crystal & theory & remark & 0 K thermochemical threshold energy [eV] \\
\hline
TaCl$_3$⁺ formation from gas-phase TaCl$_3$Br (e⁻ + TaCl$_3$Br → TaCl$_3$⁺ + Br + 2e⁻) & PBE0-D3(BJ)//ωB97X-D3(BJ) & not checked against measurements & 11.28 \\